DFT results

One Xe atom in SiO2 glass of ordinary density modelled by the bond-switching method (at one cell's bottleneck, in a ring of 10 Si and 10 O atoms, centred 2.56 Å from the nearest atom of the undisturbed glass, closest contact Xe to O 2.92 Å) was studied in r²SCAN+rVV10 (remark: the glass is a bond-switching model), where its jump length across the barrier equals 7.0 Å, its Δr_max of the glass atoms (initial to final state of the jump) equals 0.3 Å, its barrier height of that single hop above the higher of its two minima, at coarser numerical settings equals 0.99 eV and its migration energy Em for that individual jump from its deeper side, computed with coarser settings equals 1.20 eV.

Within r²SCAN+rVV10, Si_Mo+V_S defect complex in free-standing 2H-MoS2 single layer (remark: such values missed their lab check) is found to have an E(-1/-2) - E_VBM of 2.35 eV, an E_CBM - E(-1/-2) of -0.58 eV and a position of the -1/-2 defect transition level relative to E_vac of -3.81 eV.

ruthenium substituted for scandium at the coincidence-site-lattice (CSL) interface of Al3Sc(111) and Ti(0001) (one solute atom per 0.87 nm², matched at 1:4 surface cells, rotated by 0°, Ti strained by -1.6% and -1.6%) was studied in RPBE (remark: the same calculation in r2SCAN missed its lab check; an idealized interface, with no sites tried inside the Ti; the conductor would break within itself first), where its Rice-Wang change in work of separation per solute atom, solute on the Al3Sc fracture surface (negative if embrittling) equals 0.38 eV.

The Hf_Si–O_i center in beta-Si3N4 (net spin 0 μB at charge 0 and 1 μB at charge -1) was studied in HSE06 hybrid DFT (remark: a lower electronic state was found; one charge is never the lowest (negative U); the carrier changes its orbital on the way; one vibration describes it poorly; such barriers missed their lab check, and real ones can be far lower), where its Eb (Marcus), electron capture, q = 0 equals 0.01 eV, its classical activation energy for hole capture at charge -1, from the CC diagram equals 0.00 eV and its Marcus barrier for valence-band hole capture by the -1 charge state equals 0.00 eV.